Simulation summary

| Formula | Space group | System | Functional | Remark | Result |
|---|---|---|---|---|---|
| HfO2/SiO2/Si0.75Ge0.25(001) (channel strained to Si) | - | Si atom (bonded to 1 H at 1.48 Å, 2 Si at 2.35 Å and 1 Ge at 2.39 Å; bonded to the added H; 1.5 Å into the Si0.75Ge0.25 from the Si0.75Ge0.25/SiO2 interface at the channel's upper face) at a Si vacancy with added 2 H (charge 0; 2.5 Å into the Si0.75Ge0.25 from the Si0.75Ge0.25/SiO2 interface at the channel's upper face) in a stack | HSE06 ΔSCF | atoms' shifts narrowly missed their lab check; one small model of the interface; the alloy is an ordered stand-in; the frozen core made Si's shifts 12% too large in test molecules | Si 2p chemical shift relative to the same atom in the absence of the defect -0.13 eV |
| interface model of monoclinic HfO2(001) on a-SiO2 | - | Si atom (bonded to 3 O at 1.63 to 1.66 Å and 1 Si at 2.47 Å; 1.4 Å from the defect's centre; 5.7 Å into the amorphous SiO2 from the interface) at an O vacancy (charge 0; 4.9 Å into the amorphous SiO2 from the interface) in a stack | r2SCAN ΔSCF on HSE06 geometries | atoms' shifts narrowly missed their lab check; one small model of the interface; the frozen core made Si's shifts 12% too large in test molecules | Si 2p chemical shift relative to the same atom in the absence of the defect -0.68 eV |
| Si(001)/SiO2/HfO2 stack | - | Si atom (bonded to 1 H at 1.60 Å, 2 O at 1.67 to 1.75 Å and 2 Si at 2.32 to 2.38 Å; bonded to the added H; 0.5 Å into the Si from the Si/SiO2 interface at the channel's upper face) at interstitial H (charge -1; 0.9 Å into the Si from the Si/SiO2 interface at the channel's upper face) in a stack | PBEsol ΔSCF on HSE06 geometries | atoms' shifts narrowly missed their lab check; one small model of the interface; the frozen core made Si's shifts 12% too large in test molecules | Si 2p chemical shift relative to the same atom in the absence of the defect -1.03 eV; contribution of initial-state effects to the silicon 2p XPS shift compared with the same atom without the defect -0.90 eV; Si 2p ΔBE, final-state part (with defect minus without, same atom) -0.13 eV |
| SiO2 on Si(111) | - | Si atom (bonded to 4 Si at 2.36 to 2.42 Å; 2.4 Å from the defect's centre; 1.5 Å into the Si from the interface) at a Si vacancy (charge 0; 0.9 Å into the Si from the interface) in a stack | HSE06 ΔSCF | atoms' shifts narrowly missed their lab check; one small model of the interface; the frozen core made Si's shifts 12% too large in test molecules | Si 2p core-level shift relative to the mean binding energy inside defect-free Si -0.12 eV |
| Si3N4 on the polar faces of Al0.25Ga0.75N | - | Si atom (bonded to 3 N at 1.75 to 1.85 Å and 2 Si at 2.28 to 2.48 Å; 1.3 Å from the defect's centre; 4.7 Å into the amorphous Si3N4 from the interface at the N face (000-1) of Al0.25Ga0.75N) at an N vacancy (charge -1; 5.3 Å into the amorphous Si3N4 from the interface at the N face (000-1) of Al0.25Ga0.75N) in a stack | r2SCAN ΔSCF on HSE06 geometries | atoms' shifts narrowly missed their lab check; one small model of the interface; the frozen core made Si's shifts 12% too large in test molecules | Si 2p chemical shift relative to the same atom in the absence of the defect -1.70 eV |
| AlAs | - | As-site O neighboring Al-site Si (OAs–SiAl), charge 0, atom: Si with 3 As at 2.44 Å, part of the defect | r2SCAN ΔSCF | such values missed their lab check; one k-point can split like atoms by about 0.3 eV; the frozen core may make Si's shifts 10 to 20% too large | Si 2p binding energy minus that of silicon substituting for aluminum in charge state +1 -1.66 eV; initial-state component of the Si 2p XPS chemical shift, referenced to silicon substituting for aluminum in the +1 charge state -1.70 eV; final-state component of the Si 2p CLS (vs. Si_Al with q = +1) 0.04 eV |
| amorphous ZrO2 film on amorphous SiO2 | - | Si atom (bonded to 1 H at 1.44 Å and 3 O at 1.60 to 1.64 Å; bonded to the added H; 3.0 Å into the amorphous SiO2 from the interface) at interstitial H (charge -1; 2.5 Å into the amorphous SiO2 from the interface) in a stack | PBEsol ΔSCF on HSE06 geometries | atoms' shifts narrowly missed their lab check; one small model of the interface; the frozen core made Si's shifts 12% too large in test molecules; not converged with the cell's size | Si 2p chemical shift relative to the same atom in the absence of the defect -0.81 eV; contribution of initial-state effects to the silicon 2p XPS shift compared with the same atom without the defect -0.90 eV |
| SiO2 on the polar faces of GaN | - | Si atom (bonded to 3 O at 1.62 to 1.64 Å and 1 Si at 2.39 Å; 1.7 Å from the defect's centre; 4.3 Å into the amorphous SiO2 from the interface at the N face (000-1) of GaN) at an O vacancy (charge 0; 2.7 Å into the amorphous SiO2 from the interface at the N face (000-1) of GaN) in a stack | r2SCAN ΔSCF on HSE06 geometries | atoms' shifts narrowly missed their lab check; one small model of the interface; the frozen core made Si's shifts 12% too large in test molecules | Si 2p binding energy shift relative to the average inside the defect-free amorphous SiO2 -0.78 eV |
| Si(001)/SiO2/ZrO2 stack | - | Si atom (bonded to 1 H at 1.72 Å and 4 Si at 2.33 to 2.53 Å; bonded to the added H; 7.4 Å into the Si from the Si/SiO2 interface at the channel's upper face) at interstitial H (charge -1; 7.4 Å into the Si from the Si/SiO2 interface at the channel's lower face) in a stack | HSE06 ΔSCF | atoms' shifts narrowly missed their lab check; one small model of the interface; the frozen core made Si's shifts 12% too large in test molecules | Si 2p core-level shift relative to the mean binding energy inside defect-free Si -0.44 eV |
| a-SiO2/1L-MoS2 heterostructure | - | Si atom (bonded to 3 O at 1.62 to 1.66 Å and 1 Si at 2.35 Å; 1.6 Å from the defect's centre; 3.1 Å into the amorphous SiO2 from the interface) at an O vacancy (charge 0; 1.8 Å into the amorphous SiO2 from the interface) in a stack | HSE06 ΔSCF on HSE06+D3(BJ) geometries | atoms' shifts narrowly missed their lab check; one small model of the interface; the frozen core made Si's shifts 12% too large in test molecules | Si 2p binding energy shift relative to the average inside the defect-free amorphous SiO2 -0.85 eV |
| Si(001)/SiO2/Hf0.5Zr0.5O2 stack | - | Si atom (bonded to 3 O at 1.66 to 1.69 Å and 1 Zr at 3.09 Å; 1.4 Å from the defect's centre; 0.2 Å into the amorphous SiO2 from the SiO2/Hf0.5Zr0.5O2 interface nearest the channel's lower face) at an O vacancy (charge 0; 0.9 Å into the amorphous Hf0.5Zr0.5O2 from the SiO2/Hf0.5Zr0.5O2 interface nearest the channel's lower face) in a stack | PBEsol ΔSCF on HSE06 geometries | atoms' shifts narrowly missed their lab check; one small model of the interface; a final state kept from drawing electrons into an empty level; the frozen core made Si's shifts 12% too large in test molecules; includes this model's interface dipole | Si 2p core-level shift relative to the mean binding energy inside defect-free Si 2.09 eV; Si 2p core-level shift in the initial-state approximation, relative to the average for atoms inside the silicon in the absence of the defect 0.97 eV; final-state component of the Si 2p CLS (vs. defect-free Si interior average) 1.12 eV |
| 4H-SiC | P63mc | Se on C's site, 4H polytype, charge +2, on the C site with 4 Si at 1.89 Å, atom: Si with 3 C at 1.83 Å and 1 Se at 2.26 Å, 2.3 Å from the defect | r2SCAN ΔSCF | such values missed their lab check; the frozen core may make Si's shifts 10 to 20% too large | Si 2p binding energy shift with respect to the corresponding site in the pristine bulk 1.34 eV; Si 2p core-level binding energy shift relative to the average over Si sites in the perfect crystal 1.32 eV; Si 2p BE shift due to initial-state effects, relative to the same lattice site in the pristine bulk 1.37 eV; final-state relaxation contribution to the Si 2p BE shift from the perfect-lattice value at the same site -0.03 eV |
| Si2N2O/Si(001) interface | - | Si atom (bonded to 1 O at 1.67 Å and 3 N at 1.69 to 1.71 Å; 1.6 Å from the defect's centre; 1.4 Å into the amorphous Si2N2O from the interface) at an N vacancy (charge +1; 0.7 Å into the amorphous Si2N2O from the interface) in a stack | r2SCAN ΔSCF on HSE06 geometries | atoms' shifts narrowly missed their lab check; one small model of the interface; atoms move off their sites; the frozen core made Si's shifts 12% too large in test molecules | Si 2p chemical shift relative to the same atom in the absence of the defect 0.52 eV |
| orthorhombic Hf0.5Zr0.5O2(100) on amorphous SiO2 | - | Si atom (bonded to 4 O at 1.59 to 1.80 Å; 2.7 Å from the defect's centre; 4.5 Å into the amorphous SiO2 from the interface) at an O vacancy (charge +2; 5.7 Å into the amorphous SiO2 from the interface) in a stack | PBEsol ΔSCF on HSE06 geometries | atoms' shifts narrowly missed their lab check; one small model of the interface; the alloy is an ordered stand-in; includes a wider rearrangement of the stack; the frozen core made Si's shifts 12% too large in test molecules | Si 2p binding energy shift relative to the average inside the defect-free amorphous SiO2 1.08 eV; Si 2p initial-state shift with respect to the average binding energy in the interior of the amorphous SiO2 without the defect 1.33 eV; final-state contribution to the Si 2p core-level shift relative to the mean line inside defect-free amorphous SiO2 -0.25 eV |
| nitrided SiO2 on the (0001) and (000-1) faces of 4H-SiC | - | Si atom (bonded to 3 O at 1.61 to 1.66 Å and 1 Si at 2.48 Å; 1.3 Å from the defect's centre; 4.0 Å into the amorphous SiO2 from the interface at the C face (000-1) of 4H-SiC) at an O vacancy (charge 0; 4.3 Å into the amorphous SiO2 from the interface at the C face (000-1) of 4H-SiC) in a stack | r2SCAN ΔSCF on HSE06 geometries | atoms' shifts narrowly missed their lab check; one small model of the interface; the frozen core made Si's shifts 12% too large in test molecules; includes this model's interface dipole | Si 2p XPS chemical shift from the mean binding energy in the defect-free 4H-SiC interior 1.98 eV |
| cubic Y2O3 | Ia-3 | Si on Y's site next to Zr on Y's site, charge 0, on the Y site with 6 O at 2.25 to 2.33 Å, atom: Si with 3 O at 1.70 to 1.71 Å and 3 Y at 2.91 to 3.02 Å, part of the defect | HSE06 ΔSCF on r2SCAN geometries | such values missed their lab check; the frozen core may make Si's shifts 10 to 20% too large | Si 2p binding energy minus that of silicon substituting for yttrium in charge state +1 -1.67 eV |
| GaAs | - | Ga-on-As antisite defect neighboring As-site Si (GaAs–SiAs), charge -1, atom: Si with 4 Ga at 2.38 to 2.45 Å, part of the defect | HSE06 ΔSCF on r2SCAN geometries | such values missed their lab check; one k-point can split like atoms by about 0.3 eV; the frozen core may make Si's shifts 10 to 20% too large | Si 2p binding energy minus that of silicon substituting for gallium in charge state +1 -2.68 eV |
| Al2O3/4H-SiC(0001) interface | - | Si atom (bonded to 4 C at 1.87 to 1.94 Å; 3.0 Å from the defect's centre; 3.4 Å into the 4H-SiC from the interface at the Si face (0001) of 4H-SiC) at interstitial H (charge +1; 4.6 Å into the 4H-SiC from the interface at the Si face (0001) of 4H-SiC) in a stack | PBEsol ΔSCF on HSE06 geometries | atoms' shifts narrowly missed their lab check; one small model of the interface; the frozen core made Si's shifts 12% too large in test molecules | Si 2p XPS chemical shift from the mean binding energy in the defect-free 4H-SiC interior 0.83 eV; initial-state part of ΔE_B(Si 2p) w.r.t. the mean E_B of interior sites in 4H-SiC with the defect absent 0.80 eV; final-state term of ΔBE(Si 2p) vs. avg. BE inside defect-free 4H-SiC 0.03 eV |
| Si4O5N2/Si(001) interface | - | Si atom (bonded to 2 N at 1.84 to 1.85 Å and 2 Si at 2.35 to 2.54 Å; 1.5 Å from the defect's centre; 1.4 Å into the amorphous Si4O5N2 from the interface) at an N vacancy (charge +1; 1.6 Å into the amorphous Si4O5N2 from the interface) in a stack | r2SCAN ΔSCF on HSE06 geometries | atoms' shifts narrowly missed their lab check; one small model of the interface; the frozen core made Si's shifts 12% too large in test molecules | Si 2p chemical shift relative to the same atom in the absence of the defect -0.02 eV |
| nitrided SiO2 on Si0.75Ge0.25(110) strained to the Si lattice constant | - | Si atom (bonded to 1 O at 1.64 Å and 3 Si at 2.35 to 2.37 Å; bonded to the added O; 1.1 Å into the Si0.75Ge0.25 from the interface) at an N dangling bond (backed by two Si) with O in place of the N (charge 0; 0.1 Å into the amorphous SiO2 from the interface) in a stack | HSE06 ΔSCF | atoms' shifts narrowly missed their lab check; one small model of the interface; the frozen core made Si's shifts 12% too large in test molecules | Si 2p XPS chemical shift relative to the average binding energy inside defect-free Si0.75Ge0.25 0.73 eV |
| a-SiO2/β-Ga2O3(-201) | - | Si atom (bonded to 3 O at 1.60 to 1.64 Å and 1 Si at 2.28 Å; 2.6 Å from the defect's centre; 2.5 Å into the amorphous SiO2 from the interface) at an O vacancy (charge 0; 1.3 Å into the amorphous SiO2 from the interface) in a stack | PBEsol ΔSCF on HSE06 geometries | atoms' shifts narrowly missed their lab check; one small model of the interface; the frozen core made Si's shifts 12% too large in test molecules | Si 2p binding energy shift relative to the average inside the defect-free amorphous SiO2 -1.86 eV; Si 2p initial-state shift with respect to the average binding energy in the interior of the amorphous SiO2 without the defect -1.31 eV; final-state contribution to the Si 2p core-level shift relative to the mean line inside defect-free amorphous SiO2 -0.55 eV |
| Si3N4/Si(111) interface | - | Si atom (bonded to 4 N at 1.71 to 1.76 Å; 3.2 Å from the defect's centre; 4.7 Å into the amorphous Si3N4 from the interface) at an N vacancy (charge +1; 3.6 Å into the amorphous Si3N4 from the interface) in a stack | r2SCAN ΔSCF on HSE06 geometries | atoms' shifts narrowly missed their lab check; one small model of the interface; atoms move off their sites; the frozen core made Si's shifts 12% too large in test molecules; includes this model's interface dipole | Si 2p core-level shift relative to the mean binding energy inside defect-free Si 3.51 eV |
| HfZrO4 | Pc | Mg on Hf's site next to Si on Hf's site, polar orthorhombic phase, Hf and Zr in alternate (001) planes, charge -2, atom: Si with 4 O at 1.60 to 1.69 Å and 1 Zr at 2.92 Å, part of the defect | r2SCAN ΔSCF | such values missed their lab check; the frozen core may make Si's shifts 10 to 20% too large | Si 2p binding energy minus that of silicon substituting for hafnium in charge state 0 -0.55 eV; initial-state component of the Si 2p XPS chemical shift, referenced to silicon substituting for hafnium in the 0 charge state -0.56 eV; final-state component of the Si 2p CLS (vs. Si_Hf with q = 0) 0.01 eV |
| SiO2/Si3N4 interface | - | Si atom (bonded to 3 O at 1.65 to 1.68 Å and 1 Si at 2.38 Å; 1.3 Å from the defect's centre; 1.5 Å into the amorphous SiO2 from the interface) at an O vacancy (charge -1; spin moment 1 μB; 0.4 Å into the amorphous SiO2 from the interface) in a stack | r2SCAN ΔSCF on HSE06 geometries | atoms' shifts narrowly missed their lab check; one small model of the interface; the mean of any spin-split line; the carrier is trapped on other atoms nearby; the frozen core made Si's shifts 12% too large in test molecules | Si 2p chemical shift relative to the same atom in the absence of the defect -1.57 eV |
| Al2O3/Si(001) interface | - | Si atom (bonded to 2 O at 1.70 to 1.72 Å and 2 Si at 2.34 to 2.36 Å; 4.4 Å from the defect's centre; 0.6 Å into the Si from the interface) at interstitial H (charge +1; 1.5 Å into the amorphous Al2O3 from the interface) in a stack | HSE06 ΔSCF | atoms' shifts narrowly missed their lab check; one small model of the interface; the frozen core made Si's shifts 12% too large in test molecules | Si 2p chemical shift relative to the same atom in the absence of the defect 0.31 eV |
| amorphous SiO2 film on amorphous InGaZnO4 | - | Si atom (bonded to 3 O at 1.61 to 1.65 Å and 1 S at 2.13 Å; bonded to the added S; 0.2 Å into the amorphous SiO2 from the interface) at an O vacancy with added S (charge 0; 0.7 Å into the amorphous InGaZnO4 from the interface) in a stack | PBEsol ΔSCF on HSE06 geometries | atoms' shifts narrowly missed their lab check; one small model of the interface; the frozen core made Si's shifts 12% too large in test molecules | Si 2p chemical shift relative to the same atom in the absence of the defect -0.14 eV; contribution of initial-state effects to the silicon 2p XPS shift compared with the same atom without the defect 0.11 eV; Si 2p ΔBE, final-state part (with defect minus without, same atom) -0.25 eV |
| SiO2 on (001)-oriented Si0.5Ge0.5 strained to match the silicon lattice | - | Si atom (bonded to 3 O at 1.63 to 1.65 Å and 1 Si at 2.47 Å; 1.4 Å from the defect's centre; 5.9 Å into the amorphous SiO2 from the other interface) at an O vacancy (charge 0; 5.6 Å into the amorphous SiO2 from the interface) in a stack | PBEsol ΔSCF on HSE06 geometries | atoms' shifts narrowly missed their lab check; one small model of the interface; the alloy is an ordered stand-in; a final state kept from drawing electrons into an empty level; the frozen core made Si's shifts 12% too large in test molecules | Si 2p chemical shift relative to the same atom in the absence of the defect -0.53 eV; contribution of initial-state effects to the silicon 2p XPS shift compared with the same atom without the defect -0.04 eV; Si 2p ΔBE, final-state part (with defect minus without, same atom) -0.49 eV |
| Si3N4/GaN (polar faces) | - | Si atom (bonded to 1 O at 1.64 Å and 3 N at 1.75 to 1.80 Å; bonded to the added O; 1.0 Å into the amorphous Si3N4 from the interface at the N face (000-1) of GaN) at a Si dangling bond (backed by three N) with added OH (charge 0; 1.4 Å into the amorphous Si3N4 from the interface at the N face (000-1) of GaN) in a stack | r2SCAN ΔSCF on HSE06 geometries | atoms' shifts narrowly missed their lab check; one small model of the interface; the frozen core made Si's shifts 12% too large in test molecules | Si 2p binding energy shift relative to the average inside the defect-free amorphous Si3N4 0.26 eV |